DFT results

MgZnPt6 in Fm-3m, ε_biax = -0.8% in the (111) plane; r2SCAN; a-axis lattice constant 7.798 Å; ρ_calc 17.65 g/cm3; average nearest-neighbor distance 2.744 Å; shortest Mg–X distance (X in the first shell) 2.744 Å; distance from Mg to its farthest first-shell neighbor 2.771 Å; perpendicular strain ε_⊥ along the (111) normal 0.649 %
Mg2SnZnO4 in P2/m, at 4 GPa; HSE06; a-axis lattice constant 5.432 Å; cell parameter along the b axis 3.050 Å; lattice constant c 5.747 Å; ρ_calc 5.562 g/cm3; average nearest-neighbor distance 2.115 Å; shortest Zn–X distance (X in the first shell) 2.133 Å
Cd2Zn4S3Se3 in P3m1; PBEsol; a-axis lattice constant 3.967 Å; lattice constant c 19.85 Å; ρ_calc 5.029 g/cm3; average nearest-neighbor distance 2.409 Å
W5Al2C3 in R-3m, under 5 GPa; r2SCAN; a-axis lattice constant 3.002 Å; lattice constant c 48.16 Å; ρ_calc 13.37 g/cm3; average nearest-neighbor distance 2.241 Å; shortest W–X distance (X in the first shell) 2.095 Å; distance from W to its farthest first-shell neighbor 2.171 Å
Sr2MgNbO6 in C2/m; r2SCAN; a-axis lattice constant 9.794 Å; cell parameter along the b axis 5.650 Å; lattice constant c 5.665 Å; ρ_calc 5.043 g/cm3; average nearest-neighbor distance 2.115 Å; β (conventional cell) 125.3 °
Ag2CdGeSe3Te in Cm, uniaxially strained by -0.5% along [100]; HSE06; a-axis lattice constant 8.538 Å; cell parameter along the b axis 8.419 Å; lattice constant c 7.501 Å; ρ_calc 5.685 g/cm3; average nearest-neighbor distance 2.513 Å; shortest Ag–X distance (X in the first shell) 2.651 Å
Mg4Hg2STe5 in P3m1, under 1 GPa; r2SCAN; a-axis lattice constant 4.147 Å; lattice constant c 20.46 Å; ρ_calc 6.367 g/cm3; average nearest-neighbor distance 2.894 Å; shortest Te–X distance (X in the first shell) 2.926 Å; distance from Te to its farthest first-shell neighbor 3.060 Å
Zn5SeTe4 in Cm; r2SCAN; a-axis lattice constant 14.12 Å; cell parameter along the b axis 4.267 Å; lattice constant c 10.43 Å; ρ_calc 5.571 g/cm3; average nearest-neighbor distance 2.573 Å; β (conventional cell) 119.6 °
IrCo2Ni8 in C2/m, uniaxially strained by -1% along [010]; PBEsol; a-axis lattice constant 12.72 Å; cell parameter along the b axis 3.458 Å; lattice constant c 5.562 Å; ρ_calc 10.96 g/cm3; average nearest-neighbor distance 2.436 Å; shortest Ni–X distance (X in the first shell) 2.420 Å
Cr3WTi2C6 in C2/m, uniaxially strained by -1.5% along [010]; r2SCAN; a-axis lattice constant 5.286 Å; cell parameter along the b axis 8.982 Å; lattice constant c 5.127 Å; ρ_calc 7.369 g/cm3; average nearest-neighbor distance 2.103 Å; shortest Cr–X distance (X in the first shell) 2.089 Å
Ti2Ta3V3 in Immm; r2SCAN; a-axis lattice constant 3.174 Å; cell parameter along the b axis 4.449 Å; lattice constant c 18.22 Å; ρ_calc 10.21 g/cm3; average nearest-neighbor distance 2.702 Å; shortest V–X distance (X in the first shell) 2.682 Å
Ti4MoGeSi2 in Imm2; r2SCAN; a-axis lattice constant 3.680 Å; cell parameter along the b axis 4.261 Å; lattice constant c 15.37 Å; ρ_calc 5.737 g/cm3; average nearest-neighbor distance 2.653 Å; shortest Si–X distance (X in the first shell) 2.651 Å